DFT-r2SCAN run on Ag2Zn (I4/mmm), (101) slab, Ag-terminated, with Zn beneath finished: tensile surface stress averaged over directions = 1.3 N/m
DFT-r2SCAN run on Mo2C (Pnnm), (101) slab, Mo-terminated, with C beneath finished: tensile surface stress averaged over directions = 1.6 N/m
DD-RSH-CAM run on MgBeSn2As4 (I-4), Al replacing Be (Al_Be) finished: transition level above valence band (+1/0) = 1.33 eV, transition level below conduction band (+1/0) = 0.01 eV
DFT-r2SCAN run on LaFe2AsN (Cmcm), (001) surface, ending in half a plane of LaAs over Fe finished: outer atoms move out from slab middle (La) = -0.24 Å, outer atoms move out from slab middle (As) = -0.06 Å
DFT-r2SCAN run on Gd6IrO12 (R-3), (11-20) surface, ending in Gd over O finished: surface energy = 1.24 J/m²
DFT-HSE06 run on alpha-Al2O3 (R-3c), Si on Al's site next to Zr on Al's site (remark: some electrons of Si_Al–Zr_Al(-3) may be the host's own) finished: net spin moment (charge -3) = 1 μB
r2SCAN with HSE06 band edges run on Ca2ZrO4 (Pbam), O vacancy (V_O), site 4g at 0.23 0.04 0 (remark: further charges may be stable) finished: emission width at 300 K (hole capture at charge +1) = 0.66 eV
DFT-r2SCAN run on Mg2TiRh5B2 (P4/mbm), (100) slab, Mg-terminated, with Rh beneath finished: work function = 4.15 eV
r2SCAN with HSE06 band edges run on chalcopyrite In0.5Ga0.5P, P on the Ga site (P_Ga) finished: unpaired electrons (charge +2) = 0.00, unpaired electrons (charge +1) = 1, unpaired electrons (charge 0) = 0.00, unpaired electrons (charge -1) = 1
DFT-r2SCAN run on SrAs2O6 (P-31m), (10-11) slab, terminated by 2 O, with As beneath finished: filled surface states above valence top = 0.75 eV, tensile surface stress averaged over directions = 1.1 N/m
r2SCAN+rVV10 run on InPo (R3m) finished: layer thickness between outermost nuclei = 5.68 Å, layer strain when freed = -0.6 %, layer spacing in the crystal = 8.93 Å, shortest contact between layers = 4.15 Å
DD-RSH-CAM run on BaCaMgAsP (Cmc21), C on P's site finished: transition level above valence band (0/-1) = 0.84 eV, transition level below conduction band (0/-1) = 0.62 eV
DFT-r2SCAN run on Ca5Si4 (C2/m), (001) slab, terminated by half a layer of Ca, with CaSi beneath finished: surface energy = 0.79 J/m²
r2SCAN with HSE06 band edges run on wurtzite BP (P6_3mc), P interstitial (P_i), in the growth that favours it most finished: formation energy with Fermi level in mid gap = 7.52 eV
r2SCAN with HSE06 band edges run on monoclinic perovskite BiScO3, Pb replacing Bi (Pb_Bi) finished: transition level above valence band (+1/-1) = 1.21 eV, transition level below conduction band (+1/-1) = 2.68 eV
DFT-HSE06 run on TlAsO3 (R-3) finished: calculated layer band gap = 4.52 eV